We ran r²SCAN on Mg2SiGeP3Bi (space group P1) and found that its formation energy is -0.29 eV/atom. We ran HSE06 on CuAlCo (space group I4mm) and found that its formation energy is -0.03 eV/atom.